First-principles data

formula; space group; method; ΔE_hull [meV atom⁻¹]; cohesive energy per atom [eV atom⁻¹]; density [g/cm3]; formation energy per atom including spin-orbit coupling [eV atom⁻¹]
Li2PbO3; C2/c; r²SCAN; 0.0; 4.00; 6.97; -1.543